Within HSE, tungsten replacing silicon in zirconium silicate (I4_1/amd) (using elemental reference phases for the atomic chemical potentials) (remark: a hybrid suits this metal reservoir poorly; not checked against measurements) is found to have a formation energy with Fermi level at valence band top (charge -4) of 29.37 eV.
Within HSE, an Al vacancy near the interface of SiO2 on the polar faces of Al0.25Ga0.75N (5.9 Å into the Al0.25Ga0.75N from interface 1, the metal face, (0001), of Al0.25Ga0.75N against SiO2, at a site bonded to 4 N) (remark: one site in one model; this method missed its lab check) is found to have an isotropic N-14 hyperfine coupling of the atom with the most spin (charge state -1) of 16.2 MHz.
Within r2SCAN with half a core hole, an O atom (neighbours Zn at 1.95 Å (which has 5 O), Zn at 1.98 Å (4 O), Zn at 1.99 Å (4 O), Zn at 2.02 Å (4 O)) in amorphous Ga-Zn oxide (Ga:Zn = 1:5) (defect-free, quenched sample 3, 1 eV broadening, energy scale calibrated to ZnO's measured peak) (remark: not checked against measurements; a learned potential made the glass) is found to have a peak cross-section of the O K-edge absorption (1st of 4 peaks) of 1.01 Mb, a peak cross-section of the O K-edge absorption (2nd of 4 peaks) of 0.82 Mb, a peak cross-section of the O K-edge absorption (3rd of 4 peaks) of 0.80 Mb and a peak cross-section of the O K-edge absorption (4th of 4 peaks) of 0.51 Mb.
Within r2SCAN+rVV10, the band of the Si-O stretch of OH bonded to Si (mixed with the motion of the slab's own bonds; the lower in wavenumber of 2 such; 3 modes per cell) on amorphous SiO2 with 4.1 OH per nm² (1.5 nm² cell) (remark: one small patch, and a learned potential made the glass) is found to have a mean length of the stretching bonds of 1.626 Å, a Cartesian force constant between the bond's two atoms (along the bond) of 27.1 eV/Å² and a share of the named motion in the band of 60 %.
the cleavage of the Zn–Se bond by HF in water for the Zn(OH)(H2O)2-SeH cluster model of ZnSe (3 additional explicit water molecules, 1 M etchant, pathway in which the metal first binds the incoming group) was studied in ωB97M-V/C-PCM//B3LYP-D4 (remark: this method missed its lab check; the change with temperature is unreliable; the metal has fewer neighbors than in many solids, so may react far more easily than its film; the metal may hold too few waters; ωB97M-V's barriers on metals are below measured ones), where its log10 of the Eyring rate per bond in s⁻¹ (80 °C, 1 mol/L of etchant) equals 3.3.
Within HSE06-D3//r2SCAN+rVV10, NH2 adsorbed on β-Si3N4(0001) bearing 6.0 Si–H bonds and 6.0 NH groups per nm² (molecular adsorption, coverage 0.67 nm⁻²) (remark: not checked against measurements; at best metastable, as a reacted form is lower in r2SCAN+rVV10) is found to have an adsorption energy (negative if bound) of -0.31 eV.
Within HISS + one-dimensional multiphonon theory with HSE06 coupling, iron replacing lanthanum in hexagonal lanthanum oxide (P-3m1) (total spin moment of 6 μB in the +1 charge state and 5 μB in the 0 charge state) (remark: the host also self-traps holes; from an extrapolated curve; such values missed their lab check badly, and real capture can be far faster) is found to have a direct multiphonon capture cross-section at 300 K (hole capture at charge 0) of 6.5e-15 cm².
Within r2SCAN on HSE06 geometries, C on O's site next to Hf on Zr's site in monoclinic ZrO2 (P21/c) (charge +3, spin 1/2, on the O site with 3 Zr at a mean 2.09 Å, about C1 symmetry, nucleus: C with 2 O at 1.38 to 1.39 Å, 2 Zr at 2.33 to 2.64 Å and 1 Hf at 2.46 Å, part of the defect and with the most spin) (remark: in a test radical the isotropic part was over 25% off the all-electron value) is found to have an isotropic ¹³C hyperfine coupling a of 136 MHz and an axial ¹³C hyperfine coupling b (A∥ = a + 2b) of 59.0 MHz.
An O atom (of a hydroxyl; neighbours Zn at 2.05 Å (which has 5 O), In at 2.20 Å (6 O); H at 0.969 Å; 0.97 Å from the defect) at interstitial H (charge +1; as a hydroxyl; nearest metals Zn at 2.4 Å, In at 2.6 Å, In at 2.8 Å, In at 2.8 Å and In at 3.4 Å) in amorphous In-Zn oxide (In:Zn = 2:1) was studied in HSE06 on r2SCAN geometries (remark: such values missed their lab check; a learned potential made the glass; includes a lasting rearrangement of the glass), where its quadrupole coupling C_Q of ¹⁷O equals -6.75 MHz and its field-gradient asymmetry η equals 0.69.
Within r²SCAN, a Zn atom (with a share of the trapped electrons; neighbours O at 2.01, 2.01 and 2.12 Å; nearest metal Zn at 2.42 Å; 4.44 Å from the defect) at interstitial H (charge -1; as a hydroxyl; nearest metals Zn at 2.5 Å, Ga at 2.7 Å, Zn at 2.7 Å, In at 2.9 Å and In at 2.9 Å) in amorphous In-Ga-Zn-O (In:Ga:Zn = 2:1:3) (remark: a learned potential made the glass; it may ionize in a larger cell; metals trap two of the electrons, and in HSE06 such forms are almost never as stable as charge +1; includes a lasting rearrangement of the glass) is found to have a gain of s electrons in the atom's sphere (relative to the same atom without the defect) of 0.15.
the AlH2(CH3) + H2 → AlH3 + CH4 protolysis transition state in the gas phase (on the singlet potential energy surface) was studied in ωB97X-D3(BJ), where its Al-C distance (breaking bond) equals 2.13 Å, its Al-C Mayer bond order (breaking bond) equals 0.66, its H-H distance (breaking bond) equals 1.06 Å, its H-H Mayer bond order (breaking bond) equals 0.39, its Al-H distance (forming bond) equals 1.74 Å and its Al-H Mayer bond order (forming bond) equals 0.49.
Within LAK on r2SCAN geometries, a Zn atom (bonded to 4 O at 1.97 to 2.03 Å) in amorphous In-Ga-Zn-O (In:Ga:Zn = 5:1:6) (quenched structure 6, no defects) (remark: such values missed their lab check; a learned potential made the glass) is found to have a quadrupole coupling C_Q of ⁶⁷Zn of -8.4 MHz.
Within HSE06 ΔSCF on r2SCAN geometries, magnesium replacing gallium next to tin replacing gallium in monoclinic gallium oxide (charge 0, on the Ga site with 6 O at 1.94 to 2.07 Å, atom: Mg with 6 O at 1.99 to 2.17 Å, part of the defect) (remark: such values missed their lab check, which had only other elements; the frozen core may make Mg's shifts 10 to 20% too large) is found to have a core-level Mg 2p binding-energy shift (relative to Mg on Ga's site at charge -1) of 0.46 eV.
Within GGA-PBEsol, C-substituted perovskite BaTiO3 (1 C on Ti sites per 8 formula units) (space group R3m, zero stress) (remark: not checked against measurements; functionals give different forms of the perovskite cell) is found to have a lowest zone-center optical phonon (40-atom cell, no LO-TO splitting) of 86 cm-1 and a highest zone-center optical phonon (40-atom cell, no LO-TO splitting) of 1379 cm-1.
Cobalt at a substitutional site in diamond-cubic germanium (Fd-3m) (at the measured lattice, charge 0, spin 1/2, about C3v symmetry, nucleus: Ge with 4 Ge at 2.45 to 2.47 Å, 3.97 Å from the atom with the most spin, mean of 6 alike) was studied in HSE (remark: may be spin-contaminated; the isotropic part lacks core polarization), where its isotropic ⁷³Ge hyperfine coupling a equals -5.46 MHz and its axial ⁷³Ge hyperfine coupling b (A∥ = a + 2b) equals 1.53 MHz.
zb-AlN:Dy with Dy on 25% of cation sites (σ = 0, single SQS configuration, Al36Dy12N48) was studied in LDA (remark: not checked against measurements), where its energy relative to the wurtzite phase equals 105.9 meV per formula unit.
Iron replacing aluminum in YAG (YAG) (Ia-3d) (24d Wyckoff site with 4 oxygen neighbors, average site–O distance 1.77 Å) was studied in DD-RSH-CAM (remark: less sure for a partly filled d or f shell; the host's gap may be too wide; this method missed its lab check), where its transition level above valence band (+1/0) equals 1.38 eV, its transition level below conduction band (+1/0) equals 6.70 eV, its transition level above valence band (0/-1) equals 5.64 eV and its transition level below conduction band (0/-1) equals 2.44 eV.
Within harmonic transition-state theory on rev-vdW-DF2, the surface reaction SiH3Cl(ads) → SiH3(ads) + Cl(ads) on Co/Si-terminated CoSi(100) initially covered with CH2CHCH2 at 3.4 per nm² (surface cell area 1.17 nm²) (remark: this method missed its lab check on clean surfaces' barriers; the layer rearranges into a higher form than its reference, and a lower one may exist) is found to have a log10 of the backward rate constant in s⁻¹ (300 °C, per site at unit coverages) of 3.9 and a log10 of the reaction probability per collision from the gas (300 °C, if the layer doesn't block it) of -2.6.
Within RPBE//rev-vdW-DF2, the reaction Al(CH3)I* → Al(CH3)* + I* on Al-terminated D023-ZrAl3(110) (remark: this method puts whole depositions too far uphill) is found to have a reaction energy (each species adsorbed separately) of -0.28 eV.
Within HSE06//r2SCAN+rVV10, the Nb monomer on monolayer WS2 (remark: the same calculation in r2SCAN+rVV10 missed its lab check on barriers; the adatom is metastable, as it's lower once it enters or rearranges the surface) is found to have a hopping diffusion barrier in the easiest direction of 0.601 eV.
MoHCp(CO)3 adsorbed on Mo(110) precovered with 9.1 CO per nm² (1.75 nm² cell) was studied in RPBE//rev-vdW-DF2 (remark: the same calculation in rev-vdW-DF2 missed its lab check on clean surfaces; an adsorbed state may be short-lived; it may split as it lands), where its change in adsorption energy from the clean surface (positive if weaker) equals 2.30 eV.
atomic P on the Ir(100) surface (1.7 P atoms/nm², most stable site) was studied in rev-vdW-DF2 (remark: the real surface reconstructs, unlike this one; not fully relaxed), where its vibrational frequency of P in the fixed host (lowest of three modes) equals 234 cm⁻¹, its vibrational frequency of P in the fixed host (middle of three modes) equals 235 cm⁻¹ and its vibrational frequency of P in the fixed host (highest of three modes) equals 290 cm⁻¹.
Within optB86b-vdW on r2SCAN geometries, Ga_{i} diffusion in hafnium carbide (Fm-3m) (remark: not checked against measurements) is found to have a migration barrier (in all three dimensions) of 1.85 eV and a solution energy at the highest saddle (against bulk Ga) of 8.91 eV.
Within ωB97X-D3(BJ), gaseous Zr(SiMe3)(OMe)3⁺ (doublet, cation of: trimethoxo(trimethylsilyl)zirconium) is found to have a Hirshfeld charge on the Zr atom of 0.86 e, a Hirshfeld charge on the trimethylsilyl ligand of 0.49 e, a Hirshfeld charge on each methoxo ligand of -0.12 e, a Hirshfeld spin population on the Zr atom of 0.37, a Hirshfeld spin population on the trimethylsilyl ligand of 0.63 and a Hirshfeld spin population on each methoxo ligand of 0.
the reaction Ti(N(CH3)2)2Cl2* + H* → Ti(N(CH3)2)Cl2* + HN(CH3)2* on Al-terminated Al3Ti(110) precovered with 17.1 H per nm² (1.4 nm² cell) was studied in harmonic transition-state theory on rev-vdW-DF2 (remark: this method missed its lab check on clean surfaces' barriers; the layer rearranges into a higher form than its reference, and a lower one may exist; the surface itself rearranges; the search may have missed a lower arrangement of the layer; may be too fast, as any rise to the separated fragments isn't counted), where its log10 of the forward rate constant in s⁻¹ (200 °C, per site at unit coverages) equals -1.6, its log10 of the forward rate constant in s⁻¹ (300 °C, per site at unit coverages) equals 1.0 and its log10 of the forward rate constant in s⁻¹ (400 °C, per site at unit coverages) equals 2.7.
Niobium replacing tungsten in ditungsten carbide (P-31m) was studied in r²SCAN (remark: not checked against measurements), where its solution energy (against bulk Nb and bulk W) equals -1.13 eV.
Within r²SCAN, Sn_{i} diffusion in titanium disilicide (Cmcm) (a < c < b) is found to have a Bader charge of Sn (at the transition state) of -0.36 e, a magnetic moment of Sn (at the transition state) of 0 μB, a relaxation volume (at the transition state) of 34.9 Å³, a shortest Sn-Si distance (at the transition state) of 2.49 Å and a shortest Sn-Ti distance (at the transition state) of 2.60 Å.
The reaction O-H* + O-Sn(NMe2)3* → (O)2Sn(NMe2)2* + HNMe2 (later ligand exchange; following O-H* + Sn(NMe2)4 → O-Sn(NMe2)3* + HNMe2; the grafted Sn is bonded to one O of the surface) on 2×1-reconstructed silicon (100) surface with each dimer capped by one OH and one H, every OH at the same end along the row (1.18 nm² supercell) was studied in r2SCAN+rVV10, where its zero-point correction to the activation barrier equals 0.00 eV.
An ordered monolayer of the sulfonic acid C6H6O3S (R-SO3H → RSO3* + ½ H2, R = phenyl) on Ta(110) (clean surface) (surface density 5.21 molecules per nm², 2 in each cell) was studied in rev-vdW-DF2 (remark: not checked against measurements), where its work function of the uncoated surface equals 5.01 eV.
Within r²SCAN, an O atom (bonded to 2 In and 1 Ga; 3.31 Å from the defect) at two interstitial H from a split H2 (charge 0; as one H on metal and a hydroxyl; the metals nearest to either H are In at 1.8 Å, Ga at 2.3 Å, In at 2.7 Å, In at 2.7 Å and In at 2.8 Å) in amorphous In-Ga oxide (In:Ga = 1:1) (remark: not checked against measurements; a learned potential made the glass; with the core hole its sign may differ) is found to have an initial-state O 1s binding-energy shift (relative to its element's mean in the defect-free film) of -0.27 eV and an initial-state O 1s binding-energy shift (relative to the same atom without the defect) of -0.01 eV.
one additional O atom incorporated in an amorphous Ti60Ni40 matrix (in one cell, at the highest saddle of the easiest endless path, with nearby atoms Ti 1.93, Ni 1.96, Ti 1.97, Ti 2.08 Å away, without zero-point energy) was studied in r²SCAN (remark: not checked against measurements; for H in metallic glasses such barriers are mostly above the measured ones; a learned potential made the glass), where its activation energy of permeation (per atom, from triplet O2 gas) equals -3.85 eV and its activation energy of diffusion equals 1.99 eV.
Rh(100) with adsorbed Rh(CH3)(PF3)2 was studied in optB88-vdW//rev-vdW-DF2 (remark: the same calculation in rev-vdW-DF2 missed its lab check; a bond is so stretched that an adsorbate may be little more than its pieces), where its formation energy (against Rh(s), CH4(g), HF(g), PH3(g) and H2(g)) equals -5.42 eV.